Compound & Method & Remark & Result \\
\hline
Cm ScAl3N4(010) on Fm-3m Al(111) & r²SCAN+rVV10 & this method missed its lab check & film material's bulk k-value (static, out-of-plane) 9.08; optical permittivity ε_opt of the film material (bulk crystal, along the film normal) 4.82 \\
epitaxial BaxSr1−xO (x = 0.75)/Si(001) junction, with 4 added O atoms & r²SCAN+rVV10 & an idealized interface; not checked against measurements & clamped-ion inverse interface capacitance 7.5 m²/F; extra SiO₂-equivalent thickness with electronic screening only 2.6 Å \\